Calculations on calcium gallium germanide (CaGaGe) [P63/mmc] with r2SCAN + spin-orbit coupling (remark: The undoped crystal's own electrons and holes change the coefficient by 10 μV/K or more up to 10²¹ per cm³ at 300 K, up to 10²¹ at 600 K and up to 10²¹ at 900 K, and the second set's often at heavier doping and lower temperature too. Those values, of which some even have their sign reversed, hang on the overlap, and on giving electrons and holes the same relaxation time. r2SCAN can close a real gap. HSE06 gives these bands no gap) yield a S_undoped(300 K) of -18 μV K⁻¹.
With r2SCAN+rVV10 with HSE06 band edges, we obtain for the point defect Te_Sc in ScVTe2O8 [P21/c] (in the growth regime where the defect forms most readily) (remark: further charges may be stable) a defect formation energy at the valence band maximum (q = 0) of 1.58 eV.
With r2SCAN shifted to the HSE06 gap, we obtain for copper niobium fluoride (CuNbF6) [Fm-3m] an ideal solar cell efficiency for a 0.5 μm thick absorber with direct absorption only of 9.6 %.
With r2SCAN, we obtain for the Tm-Ir compound Tm3Ir [Pnma] a Vzz(Ir) of 19.3 ×10²¹ V/m², a ηQ(Ir) of 0.21, an Ir quadrupolar coupling constant CQ (absolute value) of 380 MHz and a highest nuclear quadrupole resonance frequency of iridium of 192 MHz.
With r2SCAN, we obtain for the 193Ir Mössbauer resonance in Cr-Ir-Al compound CrIr2Al8 [Immm] a ΔEQ(Ir) of -2.67 mm/s, a Vzz(Ir) of -16.1 ×10²¹ V/m² and a ηQ(Ir) of 0.69.
With r2SCAN, we obtain for the Ta-Au compound Ta3Au2 [I4/mmm] a Vzz(Au) of -11.6 ×10²¹ V/m², a ηQ(Au) of 0.00, an Au quadrupolar coupling constant CQ (absolute value) of 153 MHz and a highest nuclear quadrupole resonance frequency of gold of 76.7 MHz.
Calculations on the AuSn4(001)/CuS(0001) interface with r2SCAN+rVV10 yield an interfacial work of separation of 0.79 J/m^2, a d_min (film–substrate) of 2.64 Å and a work function of the film minus that of the substrate of -1.26 eV.
With r2SCAN+rVV10, we obtain for Ba2PdAuP2 [P-6m2] a Vzz(Au) of 50.2 ×10²¹ V/m² and a ηQ(Au) of 0.00.
Calculations on interstitial Ta in HoTaO4 [C2/c] (in the growth that favours it most) with r2SCAN with HSE06 band edges yield a ΔHf (EF = E_VBM + Eg/2) of 1.43 eV.
Calculations on La on Ba's site in BaSnSi3O9 [P-6c2] (in the growth that favours it most) with r2SCAN with HSE06 band edges (remark: further charges may be stable) yield a defect formation energy at the valence band maximum (q = +1) of -2.56 eV and a defect formation energy at the valence band maximum (q = -1) of 6.98 eV.
Calculations on barium bismuth iron oxide (Ba4Bi3FeO12) [Im-3m] with r2SCAN yield a Curie temperature of 282 K, a magnon stiffness of 480 meV Å² and an A_exch of 2.5 pJ/m.
Calculations on the 193Ir Mössbauer resonance in Zr-Ru-Ir-Ga compound Zr3Ru2IrGa3 [P-62m] with r2SCAN yield a ΔEQ(Ir) of 5.45 mm/s, a Vzz(Ir) of 35.3 ×10²¹ V/m² and a ηQ(Ir) of 0.00.
With r2SCAN, we obtain for the Ni-Ru-Pt compound Ni3RuPt [P-1] a ηQ(Ru) of 0.47, a Vzz(Pt) of -3.15 ×10²¹ V/m² and a ηQ(Pt) of 0.62.
With r2SCAN, we obtain for the Ta-Rh-Ir-Ga compound TaRhIrGa [I-4m2] a Vzz(Ir) of -5.07 ×10²¹ V/m², a ηQ(Ir) of 0.00, an Ir quadrupolar coupling constant CQ (absolute value) of 100 MHz and a highest nuclear quadrupole resonance frequency of iridium of 50.0 MHz.
With r2SCAN, we obtain for the 197Au Mössbauer resonance in copper gold germanide (Cu14AuGe) [Amm2] a ΔEQ(Au) of -1.35 mm/s, a Vzz(Au) of -11.5 ×10²¹ V/m² and a ηQ(Au) of 0.84.
With r2SCAN + spin-orbit coupling, we obtain for the Mn-Al compound MnAl2 [Cmcm] a local orbital moment on Mn for spin quantisation along the a axis of 0.021 μ_B and a mL(Mn) with spins along the c direction of 0.019 μ_B.
Calculations on the In-Ga compound In8Ga3 [C2/m] with r2SCAN yield an energy above the hull (EAH) of 66 meV per atom.
With r2SCAN, we obtain for amorphous Co88Nb12 (remark: a learned potential made the glass; the density missed its lab check) a tensile modulus of 137.857 GPa, a mean coordination by solid-angle shells of 12.640 and a mean bond length by solid-angle shells of 2.562 Å.
With r2SCAN + spin-orbit coupling, we obtain for iron iridium germanide (Fe6IrGe) [P4/mmm] a MAE/V of -0.72 MJ/m³ and an E_MCA of -0.075 meV per magnetic atom.
Calculations on rubidium sodium uranium sulfide (Rb3Na2US6) [C2/m] with HSE06 yield a maximum absolute local magnetic moment on U (atomic-sphere integration) of 0.26 μ_B and a maximum absolute local magnetic moment on S (atomic-sphere integration) of 0.25 μ_B.
Calculations on the point defect La_Ba in barium strontium oxide (BaSr2O3) [Immm] (in the growth regime where the defect forms most readily) with r2SCAN with HSE06 band edges (remark: further charges may be stable) yield a defect formation energy at the valence band maximum (q = +1) of -3.39 eV and a defect formation energy at the valence band maximum (q = 0) of 0.53 eV.
Calculations on the Mn-Pt-Au compound Mn2PtAu4 [C2/m] with r2SCAN + spin-orbit coupling yield a MAE/V of 0.74 MJ/m³, an E_MCA of 0.27 meV per magnetic atom, an anisotropy field of 2.1 T, a dimensionless magnetic hardness (κ) of 1.09 and an upper bound on (BH)_max of 156 kJ/m³.
Calculations on Mg4TeSe3 [R3m] with r2SCAN + spin-orbit coupling yield an intrinsic σ/τ at 900 K of 1.8e-05 ×10¹⁸ per Ω m s.
Calculations on the point defect B_i in chalcopyrite CuBSe2 with HSE06 (remark: further charges may be stable) yield a transition level ε(+/-) measured from the VBM of 1.06 eV and a transition level ε(+/-) measured down from the CBM of 1.33 eV.
With r2SCAN with HSE06 band edges, we obtain for the point defect Ti_Al in 4H-aluminium nitride [P63mc] (site 2a: 0 0 0) a transition level ε(0/-) measured down from the CBM of 0.28 eV.
With r2SCAN+rVV10 with HSE06 band edges, we obtain for the BP(111)B/NiBr2(0001) heterointerface a VBM of the film relative to the substrate of 1.30 eV and a CBM of the film relative to the substrate of -0.02 eV.
Calculations on potassium dysprosium bismuth selenide (K3DyBi2Se6) [C2/m] with r2SCAN+rVV10 (remark: 4f levels left out) yield a computed band gap in the presence of spin-orbit coupling of 1.61 eV and a computed minimum direct band gap with spin-orbit coupling of 1.70 eV.
Calculations on interstitial Cd in MgCd2Te3 [Cc] with r2SCAN+rVV10 with HSE06 band edges (remark: further charges may be stable) yield a transition level ε(2+/0) measured from the VBM of 1.56 eV and a transition level ε(2+/0) measured down from the CBM of 0.59 eV.
Calculations on the Fe-Pd-Pt compound FePdPt14 [Amm2] with r2SCAN + spin-orbit coupling yield a mL(Fe) with spins along the c direction of 0.070 μ_B, a mL(Pd) with spins along the c direction of -0.006 μ_B, an orbital magnetic moment of iron with spins along the b axis of 0.069 μ_B and an orbital magnetic moment of palladium with spins along the b axis of -0.020 μ_B.
Calculations on the Co-Ir-Ga compound CoIrGa2 [Fm-3m] with r2SCAN + spin-orbit coupling yield a mL(Co) with spins along the c direction of 0.005 μ_B, a mL(Ir) with spins along the c direction of 0.011 μ_B, a local orbital moment on Co for spin quantisation along the a axis of 0.040 μ_B and a local orbital moment on Ir for spin quantisation along the a axis of 0.013 μ_B.
With r2SCAN+rVV10 with HSE06 band edges, we obtain for a film of Sb(0001) on SiO2(101) (I-42d) (remark: this method failed a lab check: a barrier's change between two metals on one substrate) a Schottky barrier to the conduction band of 2.01 eV and a Schottky barrier to the valence band of 5.82 eV.
Calculations on Ca2FeCoB2 [P-4m2] with r2SCAN + spin-orbit coupling yield a MAE/V of -0.33 MJ/m³ and an E_MCA of -0.21 meV per magnetic atom.